HfO2 on Si(110) with an interfacial SiO2 layer, O atom (bonded to 3 Hf at 2.03 to 2.29 Å; 2.4 Å from the defect's centre; 3.2 Å into the amorphous HfO2 from the SiO2/HfO2 interface nearest the channel's upper face) at an O vacancy (charge 0; 2.9 Å into the amorphous HfO2 from the SiO2/HfO2 interface nearest the channel's upper face) in a stack
functional: hybrid DFT (HSE06)
remark: one small model of the interface
O IAO charge (ground state): -0.79 e

Sr5Hf4O13 (space group Cmc21)
functional: DD-PBE0 on r2SCAN+rVV10 geometries
theoretical electronic band gap: 6.4 eV

the gas-phase ligand exchange Ru(CH3)Cp(CO)2 + GeH4 → RuHCp(CO)2 + GeH3CH3
functional: transition-state theory with Eckart tunneling on ωB97M-V//ωB97X-D3(BJ)
remark: not checked against measurements; part of the path wasn't followed, so the barrier may be higher; a far lower saddle may exist
log₁₀ reaction probability per collision (100 °C, high-pressure limit): -31.8
log₁₀ reaction probability per collision (200 °C, high-pressure limit): -26.0
log₁₀ reaction probability per collision (300 °C, high-pressure limit): -22.2
log₁₀ reaction probability per collision (400 °C, high-pressure limit): -19.5

Ga vacancy near the SiO2/GaN(1-100) interface, depth 6.3 Å in GaN from interface 1, 4 N nearest neighbours
functional: HISS
remark: one site in one model; the same calculation in HSE06 missed its lab check
effective electron correlation energy, U_eff, of the defect in charge state -1: 0.59 eV
effective electron correlation energy, U_eff, of the defect in charge state -2: 0.52 eV

amorphous Ga-Zn oxide (Ga:Zn = 1:1), metal atom (of those within 4 Å) whose 1s level changes most at interstitial H (charge +1)
functional: LAK ΔSCF on r2SCAN geometries
remark: not checked against measurements; a learned potential made the glass; without the cell's charged background, about 0.2 eV higher per unit of positive charge; some sites include a lasting rearrangement of the glass
Ga 2p BE shift vs. the defect-free film's Ga mean (average of 18 Ga sites): 0.33 eV
Ga 2p XPS binding-energy shift from the element's average in the defect-free film (lowest of 18 sites occupied by Ga): -0.39 eV
highest Ga 2p core-level shift among 18 Ga sites, relative to the mean Ga 2p binding energy of the defect-free film: 0.80 eV
average Ga 2p chemical shift for gallium bonded to 4 O (14 sites, relative to the mean gallium binding energy in the defect-free film): 0.28 eV
average Ga 2p chemical shift for gallium bonded to 5 O (4 sites, relative to the mean gallium binding energy in the defect-free film): 0.49 eV
Zn 2p BE shift vs. the defect-free film's Zn mean (average of 14 Zn sites): 0.37 eV

SiClF3(ads) → SiClF2(ads) + F(ads) on tetragonal MoSi2(110) (Mo/Si termination)
functional: harmonic transition-state theory on rev-vdW-DF2
remark: this method missed its lab check on barriers; DFT didn't follow the whole path
log10(kf/s⁻¹) at 200 °C: 7.0
log10(kf/s⁻¹) at 300 °C: 7.9
log10(kf/s⁻¹) at 400 °C: 8.6
log10 of the reverse reaction rate per site in s⁻¹ at unit coverages and 300 °C: 2.1
log10 of the probability of reaction per surface impingement from the gas at 300 °C: -4.2

amorphous Al2SiO5 network, reaction Al-O + NH3 → Al-NH2 + H-O of one molecule with one Al-O bond, single reaction site picked for a low TS: breaking bond 1.7 Å, first shell of attacked Al 4 O, first shell of leaving O 2 Al, angle at leaving atom 126°
functional: transition-state theory on r2SCAN+rVV10
remark: not checked against measurements; a learned potential made the glass; other bonds change too; may be several orders of magnitude too high; the search is unsure in glasses with a metal; the attacked bond doesn't fully break; no tunnelling or back reaction
log10 of the reaction rate per bond in s⁻¹ at 25 °C, in equilibrium with the gas at 1 bar: 2.8

diamond cubic elemental silicon (space group Fd-3m), Au_Si-Sn_Si, charge 0, spin 1/2, about Cs symmetry, nucleus: Si with 4 Si at 2.32 to 2.36 Å, 4.7 Å from the atom with the most spin, mean of 2 alike
functional: hybrid DFT (HSE06)
spin-up minus spin-down electron count in the atom's Voronoi cell: 0.018 electrons
integrated s spin density inside the atomic PAW sphere: 0.002 electrons
local p-channel spin population (PAW-sphere projection): 0.009 electrons

cubic ordered Mg0.25Zn0.75Se (space group P-43m), Ag_Mg defect, atomically ordered alloy
functional: DD-RSH-CAM
remark: less sure for a partly filled d or f shell; this method missed its lab check
trap level Et − Ev (+/0): 0.47 eV
trap depth Ec − Et (+/0): 2.90 eV
trap level Et − Ev (0/-): 0.84 eV
trap depth Ec − Et (0/-): 2.53 eV

reaction Rh(Cp)* → Rh* + (Cp)* on Rh(100)
functional: optB88-vdW//rev-vdW-DF2
remark: this method puts whole depositions too far uphill
surface reaction energy ΔE, each adsorbate in its own cell: -0.39 eV

hydroxylated β-Ga2O3(010) (5.8 terminal OH/nm², 5.8 bridging OH/nm²), Hf atom (in C11H25HfN3; bonded to 3 N and 5 C, and to O of the surface) of reacted HfCp(NMe2)3 (turned into C11H25HfN3 (with H2 from the slab, on O)), surface coverage 0.73 nm⁻²
functional: r2SCAN ΔSCF on r2SCAN+rVV10 geometries
remark: not checked against measurements; other products may be lower; less sure for a transition metal in a compound
Hf 4f7/2 XPS chemical shift relative to hafnium bonded to 3 N and 5 C in gaseous cyclopentadienyl tris(dimethylamino)hafnium: 0.73 eV
initial-state part of the Hf 4f7/2 shift (relative to Hf bonded to 3 N and 5 C in gaseous HfCp(NMe2)3): 1.48 eV
final-state (screening) part of the Hf 4f7/2 shift (relative to Hf bonded to 3 N and 5 C in gaseous HfCp(NMe2)3): -0.75 eV

hexagonal lanthanum sesquioxide (space group P-3m1), Ge_La-O_i, O site (4 × La, 2.37–2.45 Å), q = -1
functional: DFT (r2SCAN)
remark: such values missed their lab check, which had only other elements
initial-state La 3d core-level shift (CLS) in binding energy vs. pristine bulk, mean over 3 atoms 3.1 Å from the defect centre: -0.09 eV
defect-induced change in the 3d binding energy of one lanthanum atom 4.6 Å from the center of the defect (initial-state model, relative to the perfect crystal): 0.18 eV
initial-state La 3d core-level shift (CLS) in binding energy vs. pristine bulk, mean over 2 atoms 4.7 Å from the defect centre: 0.11 eV
defect-induced change in the 3d binding energy of one lanthanum atom 5.0 Å from the center of the defect (initial-state model, relative to the perfect crystal): -0.07 eV
initial-state La 3d core-level shift (CLS) in binding energy vs. pristine bulk, mean over 3 atoms 6.2 Å from the defect centre: -0.48 eV

antipolar Pbca Hf0.5Zr0.5O2 (100) slab in vacuum (6 cation layers), Miller indices referred to a 10.0 × 5.2 × 5.1 Å cell, alternating Hf and Zr planes, 1 HF adsorbed per 27 Å² cell on each surface
functional: r2SCAN+rVV10
remark: not checked against measurements
mean F–cation distance for F atoms bonded to 1 cation at the surface: 1.96 Å
mean net atomic charge from Bader analysis for surface fluorine bound to 1 cation: -0.73 e
average bond length d_avg of surface O coordinated to 2 metal atoms: 1.97 Å
average net atomic charge (Bader) of surface oxygen with 2 cation neighbors: -1.21 e
average bond length d_avg of surface O coordinated to 4 metal atoms: 2.20 Å
average net atomic charge (Bader) of surface oxygen with 4 cation neighbors: -1.36 e

wurtzite aluminium nitride (space group P63mc), Cr_Al defect, total magnetization (μB): 3 for q = 0, 4 for q = -1
functional: DFT (r2SCAN)
mass-weighted atomic displacement between the relaxed 0 and -1 charge states: 1.00 amu^½ Å
largest shift in atomic position between the relaxed 0 and -1 charge states: 0.12 Å

the reaction CH3OH* → CH3O* + H* on Mo(321) precovered with 1.2 C6H6 per nm², 1.67 nm² cell
functional: harmonic transition-state theory on r2SCAN+rVV10//rev-vdW-DF2
remark: the same calculation in rev-vdW-DF2 missed its lab check on clean surfaces' barriers; any barrier to entering the layer is left out
log₁₀ of the reaction probability per gas-surface collision at 300 °C, without blocking by the layer: 0.0

SiO2(101) surface (α-cristobalite) bearing 4.9 OH/nm² as single silanols, reaction O-SbI2* + H2O → O-SbI(OH)* + HI (co-reactant's ligand exchange; following O-H* + SbI3 → O-SbI2* + HI; the grafted Sb is bonded to one O of the surface), 1.63 nm² simulation cell
functional: r2SCAN+rVV10
remark: this method missed its lab check on barriers; a lower path may exist
Ea (relative to the adsorbed state): 1.10 eV
transition-state energy relative to the separated reactants: 0.36 eV
reverse activation energy from the adsorbed products: 0.05 eV
effective energy barrier including the desorption step (largest climb from any state to any later state): 1.34 eV

CCH2CH2CCCHCHC* → CCH2CH2C* + CCHCHC* on Ir(111) precovered with 3.9 N atoms/nm², periodic surface cell of 1.03 square nanometres
functional: r2SCAN+rVV10//rev-vdW-DF2
remark: the same calculation in rev-vdW-DF2 missed its lab check on clean surfaces' barriers
Ea from the adsorbed reactant: 1.69 eV
reverse barrier referenced to the products adsorbed separately: 1.72 eV
change in transition-state energy from the clean surface, with both energies relative to the gas: 1.42 eV

surface obtained by adding 5.6 Cl atoms per nm² to bare Cu(110), recoil ejection of Cl from the surface, outermost Cl atom with 2 Cl-Cu bonds to the surface, recoil along the outward surface normal, 0.72 nm² cell, 0 K
functional: RPBE on r2SCAN geometries
remark: the same calculation in r2SCAN missed its lab check on differences between elements' cohesive energies
vertical dissociation energy for removing a neutral chlorine atom at fixed geometry: 3.11 eV

F⁻-mediated splitting of Si(OSiH3)(OH)2-OSiH3 (SiO2 model cluster) at its Si–O bond under aqueous conditions, no additional explicit H2O molecules, 1 mol/L etchant, associative route
functional: DLPNO-CCSD(T)/CBS//B3LYP-D4 plus ωB97M-V/SMD solvation
remark: this method missed its lab check; with so few waters the barrier may be far off
Δ‡G at 25 °C (greatest increase from the reactants or any preceding local minimum): 43.7 kJ mol⁻¹
decadic logarithm of the Eyring–Polanyi rate per bond in s⁻¹ at 25 °C with etchant at 1 mol dm⁻³: 5.1

bare Co(0001), surface Co atom (bonded to 9 Co, and to Cl and Ta of the adsorbate; 0.1 Å above the adsorbate-free surface's top heavy atom; one of 2 alike) beside intact adsorbed TaCl5, coverage 1.19 per nm²
functional: r2SCAN+rVV10
smallest bonded Co–Co distance: 2.46 Å
largest bond length d(Co–Co): 2.50 Å
Co–Cl(ads) bond length: 2.37 Å
Co–Ta(ads) bond length: 2.77 Å

reaction AlH(Me-amd)* → Al(Me-amd)* + H* on Al/Cu-terminated θ-CuAl2(101), Me-amd: N,N'-dimethylacetamidinate
functional: harmonic transition-state theory on optB88-vdW//rev-vdW-DF2
remark: the same calculation in rev-vdW-DF2 missed its lab check on barriers
log10(kf/s⁻¹) at 200 °C: 8.9
log10(kf/s⁻¹) at 300 °C: 9.5
log10(kf/s⁻¹) at 400 °C: 9.9
log10 of the reverse reaction rate per site in s⁻¹ at unit coverages and 300 °C: 9.8

α-AlF3(01-12) at the hexacoordinated surface site, reaction Al* + 3 F* + SiI4(g) → Al vacancy + AlF2I(g) + SiFI3(g) at a top Al atom (originally bonded to 6 F), in-plane supercell area: 1.92 nm2
functional: rev-vdW-DF2//r2SCAN+rVV10
remark: r2SCAN+rVV10 missed its lab check on which materials etch
overall reaction energy per removed atom: 4.66 eV

c-boron monoarsenide, Cr_B defect, charge-state-specific ground-state geometry
functional: DFT (r2SCAN)
remark: not checked against measurements
defect relaxation volume in charge state -1 at EF = E_VBM: 16.6 Å3
relaxation volume of the defect with charge -1, electron chemical potential at the CBM: 17.7 Å3
change in formation energy per unit tensile biaxial strain in the (001) plane for charge state -1 with the Fermi level at the valence band maximum: -224 meV/%
dE_f/dε for uniaxial stress ∥ [110] (ε > 0 in tension, q = -1, EF = E_VBM, min. over orientations): -148 meV/%
maximum strain derivative of the defect formation energy over orientations, uniaxial tension along [110], charge state -1, Fermi level at the VBM: -73 meV/%

the aqueous cleavage of the Mo-O bond of MoO2(OH)-OMoO2OH (a cluster model of MoO3) by HF, 3 further explicit waters, etchant at 1 mol/L, a path on which the metal first binds the new group
functional: ωB97M-V/C-PCM//B3LYP-D4
remark: this method missed its lab check; includes the metal's uptake of water; the metal may hold too few waters; forms with a further bridge, which can be much lower, were left out
ΔG of the reactant complex vs. separated reactants (25 °C): 0.1 kJ mol⁻¹
Gibbs free energy difference ΔG at 25 °C of transition state 1 (Mo-F formation accompanied by H transfer) with respect to the sum of the isolated reactants: 19.0 kJ mol⁻¹
ΔG(TS2, Mo–O cleavage + H transfer) vs. separated reactants at 25 °C: -8.9 kJ mol⁻¹
Gibbs free energy of the product complex relative to the separated reactants at 25 °C: 0.5 kJ mol⁻¹